Computed values

## hydroxylated monoclinic HfO2(-111), with 2.3 terminal OH and 2.3 bridging OH per nm², surface Hf atom (bonded to 6 O, and to Ru of the adsorbate; 1.6 Å below the adsorbate-free surface's top heavy atom) beside the adsorbed product of the step O-H* + Ru(EtCp)(dmpd) → O-Ru(EtCp)* + Hdmpd (dmpd = 2,4-dimethylpentadienyl), coverage 0.76 per nm²
r2SCAN+rVV10 results
remark: the product may have lower forms
shortest bond length Hf-O: 2.00 Å
longest bond length Hf-O: 2.27 Å
bond length Hf-Ru (to the adsorbate): 2.78 Å